Calculated properties

PBE+D3 run on AlGa3PAs2Sb in P1, neutral P vacancy, 32-atom cell, from the pure elements (remark: doubtful: it includes the strain energy of another functional's geometry) finished: ΔEf = 3.08 eV
PBEsol run on Cd3Ga2O6 in Cm, neutral Cu interstitial defect (Cu_i), 33-atom cell, μi = μi(pure element) finished: ΔEf = 0.15 eV
MACE-MPA-0 (machine-learned potential) run on Mg2SnSiN4 in I-4, neutral Sn on the Si site (Sn_Si), 40-atom cell, μi = μi(pure element) finished: ΔEf = 3.55 eV
rVV10 run on W2MoS6 in Cm, neutral S vacancy (V_S) (site 5 of 6), 36-atom cell, μi = μi(pure element) finished: ΔEf = 3.11 eV
PBE run on GaAlAs2 in Cm, neutral H interstitial defect (H_i), 32-atom cell, μi = μi(pure element) (remark: doubtful: it includes the strain energy of another functional's geometry) finished: ΔEf = 1.72 eV
rVV10 run on Bi4Se3Te3 in Cm, neutral Se vacancy (site 1 of 3), 30-atom cell, from the pure elements finished: ΔEf = 2.04 eV
PBEsol run on ThFe2CSi in Cmcm, neutral Th on the Fe site (Th_Fe), 30-atom cell, μi = μi(pure element) finished: ΔEf = 3.53 eV
PBEsol run on CsRbSnI6 in F-43m, neutral Rb on the Cs site (Rb_Cs), 36-atom cell, μi = μi(pure element) finished: ΔEf = 0.28 eV
LAK run on Ge3SSeTe in P3m1, neutral Se vacancy, 24-atom cell, from the pure elements (remark: doubtful: it includes the strain energy of another functional's geometry) finished: ΔEf = 1.21 eV
SevenNet-0 (machine-learned potential) run on HfZrO4 in I4_1/a, neutral Zr interstitial (Zr_i), 24-atom cell, μi = μi(pure element) finished: ΔEf = 4.31 eV
PET-OMAD-S (machine-learned potential) run on HgZnS2 in P3m1, neutral Zn on the Hg site (Zn_Hg), 36-atom cell, μi = μi(pure element) finished: ΔEf = -1.37 eV
optB88-vdW run on ScGe2NbO8 in I-4, neutral O vacancy (V_O) (site 1 of 2), 24-atom cell, μi = μi(pure element) (remark: doubtful: it includes the strain energy of another functional's geometry) finished: ΔEf = 3.62 eV
optB88-vdW run on TaMoS4 in P-6m2, neutral Ta vacancy (V_Ta), (0001) biaxial strain ε = +1%, 24-atom cell, relative to the pure elements (remark: doubtful: it includes the strain energy of another functional's geometry) finished: ΔEf = 5.14 eV
PET-OMat-S (machine-learned potential) run on monoclinic HfO2, neutral O vacancy (V_O) (3-fold site), 24-atom supercell, Hf-rich conditions finished: ΔEf = 1.15 eV
PET-MAD-S 1.6 (machine-learned potential) run on Hf2InC MAX phase, neutral Hf on the In site (Hf_In), 32-atom cell, μi = μi(pure element) finished: ΔEf = 1.45 eV
PBE run on alpha-AlF3 in R-3c, neutral F interstitial (F_i), 32-atom supercell, Al-rich conditions finished: ΔEf = 6.52 eV